First-principles data

crystal, space group, case, method, remark, result
Cs4 K2 Rb2 S1 Se3, Fmm2, -, HISS, -, incompressibility 15 GPa
Cu2 Ge1 Si1 Zn4, P-6m2, -, PBEsol, -, average DOS within approximately ±0.2 eV of the Fermi level 0.328 states/eV per atom; elastic stiffness c11 125.7 GPa; elastic stiffness c12 127.3 GPa; elastic stiffness c13 64.89 GPa; elastic stiffness c33 132.7 GPa; elastic stiffness c44 -1.46 GPa
FePbF6 (iron lead fluoride), R-3, -, PET-OMat-S (machine-learned potential), -, average volume per atom 16.7 A^3/atom
C3 Si5, I-42m, -, SCAN+rVV10, -, average volume per atom 12.4 A^3/atom
C3 N6 Sc2, C2/m, -, PBEsol, -, heat of formation -0.73 eV atom⁻¹
Mg2TaN3 (magnesium tantalum nitride), C2/c, -, PET-MAD-S 1.6+D3(BJ) (machine-learned potential), -, "softest optical mode frequency at q = 0 (negative if unstable) 124.9 1/cm; lattice thermal conductivity at 300 K, averaged over x, y and z 25.08 W/(m K); average lattice thermal conductivity of the isotopically pure crystal at 300 K 25.32 W/(m K)"
Ca4 Ge1 Se5, I4, -, PET-OMAD-S (machine-learned potential), -, average volume per atom 24.8 A^3/atom
Cd4 S2 Se1 Te1, R3m, -, r2SCAN, -, calculated E_g (direct) 0.343 eV
Ru-Al compound Ru3Al5, P-6m2, -, rSCAN, doubtful, average DOS within approximately ±0.2 eV of the Fermi level 0.436 states/eV per atom
Ru-Ag-Zn compound RuAgZn2, Fm-3m, -, PBEsol, -, incompressibility 165 GPa
ZrNbN2 (zirconium niobium nitride), P4/mmm, [110]–[001] shear strain: +1.12%, revTPSS, -, average DOS within approximately ±0.2 eV of the Fermi level 0.446 states/eV per atom; ⟨v_F⟩ 8.348 10⁵ m/s; strain energy per atom 0.418 meV atom⁻¹; shearing stress (τ) 1.081 GPa
Hf-Co-Al compound HfCo2Al, I4/mmm, -, LDA, -, average DOS within approximately ±0.4 eV of the Fermi level 0.688 states/eV per atom; spin polarisation of the electronic states near the Fermi level 12.71 %; highest spin magnetic moment among all atomic sites 0.406 μ_B
CaInP (calcium indium phosphide), P3m1, -, PBEsol, -, "softest optical mode frequency at q = 0 (negative if unstable) 135.3 1/cm; lattice thermal conductivity at 300 K, averaged over x, y and z 4.780 W/(m K); lattice thermal conductivity perpendicular to the c axis at 300 K 4.995 W/(m K); lattice thermal conductivity parallel to c (300 K) 4.351 W/(m K); average lattice thermal conductivity of the isotopically pure crystal at 300 K 4.809 W/(m K)"
BaSr2ZnSi2O8, P-3m1, -2.25% biaxial strain in the (11-20) plane, PBEsol, -, softest optical mode frequency at q = 0 (negative if unstable) -54.11 1/cm; average ε_∞ 3.575; zero-frequency electronic refractive index (directional average) 1.891
Co-Cu compound CoCu4, C2/m, -, AM05, -, average DOS within approximately ±0.4 eV of the Fermi level 0.600 states/eV per atom; spin polarisation of the electronic states near the Fermi level -45.06 %; highest spin magnetic moment among all atomic sites 1.511 μ_B
ScAuSe2, P-3m1, -, r2SCAN, -, average volume per atom 21.6 A^3/atom
Cd1 H4 Mg1 O4, P1, -, optB86b-vdW, -, "energy of mixing ΔE_mix (reference states: H2CdO2 and H2MgO2, both in space group Cm) 8.262 meV atom⁻¹"
CoPtBr6 (cobalt platinum bromide), R-3, -, HSE06, -, softest optical mode frequency at q = 0 (negative if unstable) 64.14 1/cm
Cs2KYNb2O8, P3m1, -, PBEsol, doubtful: the cell and its end members may not have kept one structure, "energy of mixing ΔE_mix (reference states: K3YNb2O8 and Cs3YNb2O8, both in space group P-3m1) -0.721 meV atom⁻¹"
ScGaAl3N5 (scandium gallium aluminum nitride), Imm2, -, LDA, -, heat of formation -1.57 eV atom⁻¹
Ge2SSe3, P-1, -, MS1, doubtful: it includes the strain energy of another functional's geometry, heat of formation -0.11 eV atom⁻¹
Ge2 Sr1 Te3, P-3m1, -, r2SCAN, -, average volume per atom 30.4 A^3/atom
CsRbLa2O4 (cesium rubidium lanthanum oxide), P-6m2, "under biaxial strain of +3% in the (0001) plane, other dimensions fixed", r2SCAN, -, low-frequency dielectric constant 26.3
Ac1 B1 Li2 S1 Se3, Cm, -, PBEsol, -, conduction-band effective mass 0.42 m_0